First-principles data

* gas-phase dissociative ionization e⁻ + Hf(OMe)4(NMe3) → Hf(OMe)3(NMe3)⁺ + OCH3 + 2 e⁻: r²SCAN-D4//ωB97X-D3(BJ) (remark: not checked against measurements) thermochemical onset at 0 K 8.81 eV
* gas-phase reaction e + La(NCO)3 → NCO⁺ + La(NCO)2 + 2e: ωB97M-V//ωB97X-D3(BJ) (remark: not checked against measurements) thermochemical onset at 0 K 16.95 eV
* the gas-phase ion-pair formation e⁻ + SiCl3(hfac) → SiCl3⁺ + hfac⁻ + e⁻, hfac: hexafluoroacetylacetonato: B2GP-PLYP-D3(BJ)//ωB97X-D3(BJ) (remark: not checked against measurements) thermochemical onset at 0 K 8.03 eV
* gas-phase ion-pair formation e⁻ + NiH(iPr-amd) → Ni(iPr-amd)⁺ + H⁻ + e⁻, iPr-amd: N,N'-diisopropylacetamidinato: B2GP-PLYP-D3(BJ)//ωB97X-D3(BJ) (remark: not checked against measurements) thermochemical onset at 0 K 7.86 eV
* gas-phase ion-pair formation e⁻ + NbF5(NCMe) → NbF5⁻ + MeCN⁺ + e⁻, NCMe: acetonitrile: B2GP-PLYP-D3(BJ)//ωB97X-D3(BJ) (remark: not checked against measurements) thermochemical onset at 0 K 11.12 eV
* the gas-phase dissociative ionization e⁻ + Fe(CO)3(thf) → Fe(CO)3⁺ + THF + 2 e⁻, thf: tetrahydrofuran: r²SCAN-D4//ωB97X-D3(BJ) (remark: not checked against measurements) thermochemical onset at 0 K 8.97 eV
* gas-phase dissociative ionization e⁻ + SePhCl → SePh⁺ + Cl + 2 e⁻: PBE0-D3(BJ)//ωB97X-D3(BJ) (remark: not checked against measurements) thermochemical onset at 0 K 10.65 eV
* gas-phase dissociative ionization e⁻ + NbCl4(NEtMe) → NbCl3(NEtMe)⁺ + Cl + 2 e⁻: ωB97M-V//ωB97X-D3(BJ) (remark: not checked against measurements) thermochemical onset at 0 K 9.98 eV
* electron-induced fragmentation of MoCl5(hmds) vapor into MoCl5 + hmds⁺ (rearranged) + 2 e⁻, hmds: bis(trimethylsilyl)amido: B2GP-PLYP-D3(BJ)//ωB97X-D3(BJ) (remark: not checked against measurements) thermochemical onset at 0 K 7.69 eV
* gas-phase ion-pair formation e⁻ + Sb(NMe2)2 → Sb(NMe2)⁻ + NMe2⁺ (rearranged) + e⁻: ωB97M-V//ωB97X-D3(BJ) (remark: not checked against measurements) thermochemical onset at 0 K 6.76 eV
* gas-phase dissociative electron attachment e⁻ + YEt2(OH) → YEt(OH)⁻ + C2H5: CCSD(T)//ωB97X-D3(BJ) (remark: not checked against measurements) thermochemical onset at 0 K 1.68 eV
* the gas-phase dissociative ionization e⁻ + PdMe2(PMe3) → PdMe(PMe3)⁺ + CH3 + 2 e⁻: r²SCAN-D4//ωB97X-D3(BJ) (remark: not checked against measurements) thermochemical onset at 0 K 7.68 eV
* the gas-phase dissociative ionization e⁻ + Ti(NMe2)3(SMe) → Ti(NMe2)3⁺ + SMe + 2 e⁻: r²SCAN-D4//ωB97X-D3(BJ) (remark: not checked against measurements) thermochemical onset at 0 K 8.86 eV
* Ru(PF3)4⁻ formation through loss of neutral PF3 in DEA to gaseous Ru(PF3)5: PBE0-D3(BJ)//ωB97X-D3(BJ) (remark: not checked against measurements) thermochemical onset at 0 K -1.00 eV
* gas-phase dissociative ionization e⁻ + Se(NMe2)(OH) → Se(OH) + NMe2⁺ (rearranged) + 2 e⁻: PBE0-D3(BJ)//ωB97X-D3(BJ) (remark: not checked against measurements) thermochemical onset at 0 K 8.07 eV
* the gas-phase dissociative electron attachment e⁻ + Mo(vtms)(CO)5 → Mo(vtms)(CO)4⁻ + CO, vtms: vinyltrimethylsilane: r²SCAN-D4//ωB97X-D3(BJ) (remark: not checked against measurements) thermochemical onset at 0 K -0.34 eV